Q: What does ωB97M-V/SMD//B3LYP-D4 give for the third transition state in the aqueous cleavage of the V-O bond of VO(OH)2-OVO(OH)2 (a cluster model of V2O5) by HCl (3 further explicit waters, etchant at 1 mol/L, its parts already together, a path on which the metal first binds the new group; at this point: V-O breaks)?
A: The Wiberg bond order between the central V and the leaving O is 0.07, the intrinsic atomic orbital partial charge on the central vanadium atom is 1.33 e and the IAO charge on the leaving O is -0.77 e.